{"compound": "ThCd2", "space_group": "P6/mmm", "system": "(10-11) surface, 15.9 Å film", "method": "PET-OMat-S (machine-learned potential)", "surface energy [J/m2]": 0.82}
{"compound": "Au2Sb", "space_group": "P63/mmc", "system": "(11-20) surface, 6.2 Å film", "method": "PBEsol", "surface energy [J/m2]": 0.87}
{"compound": "Pd3S2(10-11)", "space_group": "#155", "system": "t_film = 8.7 Å", "method": "HSE06", "remark": "doubtful: it includes the strain energy of another functional's geometry", "surface energy [J/m2]": 0.48}
{"compound": "IrSbS", "space_group": "Pca21", "system": "(010) surface, 12.0 Å film", "method": "SevenNet-l3i5 (machine-learned potential)", "surface energy [J/m2]": 0.83}
{"compound": "Sc3Zr(11-20)", "space_group": "#187", "system": "t_film = 9.8 Å", "method": "PBEsol", "surface energy [J/m2]": 1.43}
{"compound": "PdNiIn2", "space_group": "Fm-3m", "system": "(110) surface, 9.0 Å film", "method": "r2SCAN", "surface energy [J/m2]": 0.90}
{"compound": "SrAgZn2In(100)", "space_group": "#44", "system": "t_film = 4.3 Å", "method": "HSE06", "remark": "doubtful: it includes the strain energy of another functional's geometry", "surface energy [J/m2]": 0.73}
{"compound": "SrIr4Ga2Ge4(001)", "space_group": "#121", "system": "t_film = 8.9 Å", "method": "SevenNet-0 (machine-learned potential)", "surface energy [J/m2]": 0.80}
{"compound": "ScNi2Ge2(100)", "space_group": "#139", "system": "t_film = 5.8 Å", "method": "r2SCAN", "surface energy [J/m2]": 1.72}
{"compound": "InGa2Al2P5(010)", "space_group": "#8", "system": "t_film = 7.8 Å", "method": "HISS", "remark": "doubtful: it includes the strain energy of another functional's geometry", "surface energy [J/m2]": 0.94}
{"compound": "Zr4SiC2P(11-20)", "space_group": "#187", "system": "t_film = 8.4 Å", "method": "r2SCAN", "surface energy [J/m2]": 1.99}
{"compound": "Fe5Ga(110)", "space_group": "#12", "system": "t_film = 10.4 Å", "method": "HSE06", "remark": "doubtful: it includes the strain energy of another functional's geometry", "surface energy [J/m2]": 2.02}
{"compound": "Ta8Pt(001)", "space_group": "#69", "system": "t_film = 13.6 Å", "method": "r2SCAN", "surface energy [J/m2]": 2.95}
{"compound": "Fe4PtNi3(11-20)", "space_group": "#160", "system": "t_film = 3.8 Å", "method": "PET-OMat-S (machine-learned potential)", "surface energy [J/m2]": 2.17}
{"compound": "PbClBr(001)", "space_group": "#62", "system": "t_film = 13.7 Å", "method": "r2SCAN", "remark": "doubtful: the cell, or its vacuum, may be too small for this result", "surface energy [J/m2]": 0.19}
{"compound": "Au3Ag2In", "space_group": "P2/m", "system": "(001) surface, 12.8 Å film", "method": "r2SCAN", "surface energy [J/m2]": 0.77}